At the TM level, InGa2N3 in Imm2 shows a calculated energy gap of 0.66 eV.
At the LDA level, Ti3Zn2Cd in Cmmm shows a net spin moment of 0.00 μB/atom.